compound	space group	system	functional	remark	result
Mg₄NiCu	P4/mcc	Mg-site Li, with 6.25% lithium	DFT (r2SCAN)	-	a-axis length 6.300 Å; lattice constant c 5.201 Å; average distance from the dopant site to its 4 nearest neighbors 2.676 Å; ΔV/V (per-atom volumes) -0.785 %
TiTa2Te4	C2/m	(110) surface, 6.9 Å film	optPBE-vdW	doubtful: it includes the strain energy of another functional's geometry	surface energy σ 0.7 J/m2